Calculated properties

Y2MnIr4As3 (space group P-4m2) by PBEsol+DMFT (remark: not the ground state) => highest long-lived on-site d-electron moment in the paramagnetic (PM) phase 2.816 μB, largest instantaneous d-shell magnetic moment 3.144 μB
tetragonal BaRu₂SbP (space group I4mm) by r2SCAN => formation enthalpy -0.8 eV atom⁻¹
MgCdCo2Ni2In2 (space group P-4m2) by LDA (remark: doubtful) => cell volume per atom 14 Å3/atom
triclinic MgP₄O₈ (space group P-1) by PBEsol => formation enthalpy -1.5 eV atom⁻¹